DFT results

| Compound | Symmetry | Case | Functional | Remark | Result |
|---|---|---|---|---|---|
| β-Ga2O3 | - | F atom occupying an O lattice site neighboring a N atom occupying an O lattice site, energetically preferred configuration in each charge state | DD-r2SCAN | the pair may not be bound; not checked against measurements | transition level above valence band (+2/+1) 1.58 eV; pressure coefficient of the transition level's height above the valence band (+2/+1) -11 meV/GPa; pressure coefficient of the transition level's depth below the conduction band (+2/+1) 56 meV/GPa |
| dried amorphous SiO2, with strained, exposed Si and 1.4 free OH per nm² | - | N atom (in C3H8N; bonded to 2 C, and to Si of the surface) of reacted Hf(NEtMe)4 (split into C6H16HfN2 (on O and Si) and 2 × C3H8N (on Si)), coverage 0.69 per nm² | r2SCAN+rVV10 | one small patch, and a learned potential made the glass; the surface is metastable, as it has a lower form; other products may be lower | shortest bond length N-C 1.45 Å; longest bond length N-C 1.46 Å; bond length N-Si (to the surface) 1.70 Å; height above the adsorbate-free surface's top heavy atom -0.5 Å |
| clean TiN(100) surface | - | MoOCl4 adsorbed on a full inhibitor layer of acetic acid (bound by AcOH → C2H3O2* + ½ H2; 5.6 per nm²), 1.78 nm² supercell | optB88-vdW//r2SCAN+rVV10 | not checked against measurements; the adsorbed precursor is ionized, so this holds only at about one per cell | molecular adsorption energy (negative if bound) -1.98 eV |
| amorphous InGaZnO4 | - | Zn atom (bonded to 3 O; to 4 O without the defect; 2.32 Å from the defect) at an O vacancy (charge 0; the missing O was bonded to 1 In, 1 Ga and 1 Zn; nearest metals In at 1.4 Å, Ga at 1.6 Å, Zn at 2.3 Å, Zn at 2.8 Å and Zn at 3.0 Å) | LAK on r2SCAN geometries | such values missed their lab check; a learned potential made the glass | quadrupole coupling C_Q of ⁶⁷Zn 50.7 MHz |
| gaseous Ni(C5Me5)2 | - | - | ωB97M(2)//PBE0-D3(BJ) | - | energy of the broken-symmetry singlet relative to the triplet 20.2 kJ/mol |
| wurtzite AlN | P63mc | Li on Al's site, charge -2 | DFT-r2SCAN | - | on-site force constant of Li (softest direction) 5.5 eV/Å²; on-site force constant of Li (intermediate direction) 6.5 eV/Å²; on-site force constant of Li (stiffest direction) 6.5 eV/Å² |
| Hf0.5Zr0.5O2 (polar orthorhombic Pca2₁) doped with Ba on 6.25% of the cation sublattice and charge-balanced by vacancies on 3.12% of O sites | - | one Hf15Zr15Ba2O62 quasi-random supercell as a single-domain (111) film, equibiaxial strain of +2%, Voigt axes set with 1 on the long axis and 3 on the polarization vector counted from the fluorite structure | DFT-PBEsol | not checked against measurements; the polar phase is strongly distorted; functionals disagree widely | piezoelectric constant d33,f of a clamped film (along its normal) 0.20 pm/V |
| an adlayer of CN on Ru/Si-terminated CsCl-type RuSi(110) | - | 0.97 nm² cell | rev-vdW-DF2 | the surface itself rearranges; lies above a mixture of thinner and denser layers in rev-vdW-DF2 | work function (7.2 per nm²) 7.17 eV; mean Bader charge per adsorbate (7.2 per nm²) -0.74 e; work function (9.3 per nm²) 7.70 eV; mean Bader charge per adsorbate (9.3 per nm²) -0.77 e; work function (10.3 per nm²) 8.47 eV; mean Bader charge per adsorbate (10.3 per nm²) -0.72 e |
| capture of a free electron by vapor-phase Ni(CO)2(N2) with dissociation to Ni(CO)(N2)⁻ + CO | - | - | PBE0-D3(BJ)//ωB97X-D3(BJ) | not checked against measurements; the double hybrid and the other functionals disagree | thermochemical threshold energy at 0 K 0.82 eV |
| Li3Au | Fm-3m | DFT-r2SCAN optimised crystal structure | r2SCAN+SOC | the lattice has imaginary phonons at 295 K in one or more functionals | product ρλ of resistivity and mean free path (constant mean free path) 13.0 ×10⁻¹⁶ Ω m² |
| alpha-AlF3 | R-3c | C interstitial | DD-RSH-CAM | - | distance from the C atom to its nearest neighbour, F (charge +2) 1.31 Å; distance from the C atom to its nearest neighbour, F (charge +1) 1.19 Å; distance from the C atom to its nearest neighbour, F (charge 0) 1.28 Å; distance from the C atom to its nearest neighbour, F (charge -1) 1.39 Å; distance from the C atom to its nearest neighbour, F (charge -2) 1.70 Å |
| gaseous ZnMe(GeH3) | - | - | PBE0-D3(BJ) | - | Zn-C distance (centre to ligand) 1.935 Å; Zn-Ge distance (centre to ligand) 2.377 Å; intrinsic atomic orbital charge on the central Zn 1.08 e; Bader charge on the central Zn 0.61 e |
| Si–O bond cleavage in the silicon oxynitride cluster model Si(NH2)(OH)2-OSiH3 by HF together with H3O⁺ in aqueous solution | - | explicit solvation by 3 extra waters, 1 molar etchant in preassociated form, associative channel, distinct from the lowest channel identified | r2SCAN-D4/SMD//B3LYP-D4 | this method missed its lab check | Gibbs energy barrier at 25 °C (largest rise from the reactants or any minimum reached first) 57.0 kJ/mol |
| the reaction NH2NH* → NH2N* + H* on Mo/N-terminated β-Mo2N(001) | - | - | optB88-vdW//rev-vdW-DF2 | not checked against measurements | reaction energy (each species adsorbed separately) -0.04 eV |
| individual Zr atom on a free-standing 1H-MoS2 membrane with a hole of one Mo atom and the six S atoms bonded to it | - | - | HSE06+rVV10 on r2SCAN+rVV10 geometries | the same calculation in r2SCAN+rVV10 missed its lab check; the saddle is unconfirmed; may not be converged; the empty opening is metastable | energy relative to the free atom (at the transition state for passing through) -8.36 eV; energy relative to an adatom on the pristine sheet (at the transition state for passing through) -5.23 eV |
| the reaction SiH4* → SiH3* + H* on Si-terminated tetragonal MoSi2(112) precovered with 7.3 O per nm² | - | 1.24 nm² cell | RPBE//rev-vdW-DF2 | the surface itself rearranges; the layer rearranges into a lower form than its reference; the layer has a lower arrangement that the search missed; counts from the reactant's rearranged layer; may include a further rebuilding of the surface | activation barrier from the adsorbed reactant 0.74 eV; reverse activation barrier from the separately adsorbed products 1.94 eV |
| gas-phase dissociative electron attachment e⁻ + Mo(NtBu)H2 → MoH2⁻ + NtBu | - | - | r2SCAN-D4//ωB97X-D3(BJ) | not checked against measurements | thermochemical threshold energy at 0 K 3.34 eV |
| ordered Hf0.5Zr0.5O2 | Pc | oxygen divacancy, polar orthorhombic phase, Hf and Zr in alternate (001) planes, charge +1, spin 1/2, on the O site with 1 Hf and 2 Zr at a mean 2.11 Å and the O site with 2 Hf and 2 Zr at a mean 2.19 Å, about C1 symmetry | DD-PBE0 on HSE06 geometries | - | net spin on all the Hf atoms 0.22 electrons; net spin on all the O atoms 0.35 electrons; net spin on all the Zr atoms 0.43 electrons |
| amorphous indium gallium zinc oxide with an atomic ratio of In:Ga:Zn = 1:1:2 | - | In atom (with a share of the trapped electrons; neighbours O at 2.09, 2.12 and 2.28 Å; nearest metal Zn at 2.53 Å; 2.9 Å from the defect) at interstitial H (charge -1; as a hydroxyl; nearest metals Zn at 2.6 Å, Zn at 2.6 Å, Ga at 2.6 Å, Ga at 2.6 Å and In at 2.9 Å) | LAK ΔSCF on r2SCAN geometries | not checked against measurements; a learned potential made the glass; metals trap two of the electrons, and in HSE06 such forms are almost never as stable as charge +1; includes a lasting rearrangement of the glass; without the cell's charged background, about 0.2 eV higher per unit of positive charge | core-level In 3d binding-energy shift (relative to its element's mean in the defect-free film) -0.28 eV |
| a-GaZnO (Ga:Zn = 1:1) | - | O atom (bonded to 2 Ga and 2 Zn; 2.89 Å from the defect) at an O vacancy holding one H (charge -1; as H on metal; the missing O was bonded to 2 Ga and 2 Zn; nearest metals Zn at 1.9 Å, Ga at 2.1 Å, Ga at 2.1 Å, Zn at 2.2 Å and Zn at 3.2 Å) | LAK on r2SCAN geometries | such values missed their lab check; a learned potential made the glass; metals trap two of the electrons, and in HSE06 such forms are almost never as stable as charge +1; the sign means little, as η is near 1 | quadrupole coupling C_Q of ¹⁷O -3.08 MHz |
| RhSi | P213 | freestanding nanowire (growth direction [111], diameter 0.45 nm), periodic Rh5Si5 cell of 10 atoms, current parallel to the wire, at 300 K | DFT-r2SCAN | not checked against measurements; partly reconstructed from the ideal cut; very sensitive to the Fermi level | ballistic conductance 1.11 G₀; ballistic conductance per cross-sectional area 0.545 ×10¹⁵ S/m²; ratio to the bulk's ballistic conductance per area 5.45; ratio to the bulk's conductivity (at the same constant relaxation time) 7.28 |
| wurtzite GaN | - | Al atom occupying a Ga lattice site neighboring a missing Ga atom, charge 0, spin 3/2, about Cs symmetry, nucleus: Ga with 4 N at 1.92 to 1.96 Å, 1.92 Å from the atom with the most spin, mean of 2 alike, the higher in isotropic coupling's size of 2 such | DFT-HSE06 | - | quadrupole coupling eQVzz/h of ⁶⁹Ga 8.14 MHz; field-gradient asymmetry η 0.71; net spin on the atom (in its Voronoi cell) -0.005 electrons; net s spin on the atom (in its PAW sphere) -0.005 electrons; net p spin on the atom (in its PAW sphere) -0.008 electrons; net d spin on the atom (in its PAW sphere) 0.008 electrons |
| Lu,Nb-codoped polar orthorhombic ZrO2 (Pca2₁) with 6.25% Lu and 6.25% Nb on the cation sites | - | no applied stress, one SQS realization with cell contents Zr28Lu2Nb2O64 | r2SCAN+rVV10 | - | volume per cation site 33.90 Å³; mean polar displacement of the anions from their fluorite sites 0.288 Å |
| initially bare wurtzite ZnO(10-10), after adsorbing 1.5 H per nm² | - | 1.34 nm² cell | r2SCAN+rVV10 | - | mean Bader charge (added H bonded to 1 O) 0.58 e; mean H-O bond length (added H bonded to 1 O) 0.965 Å |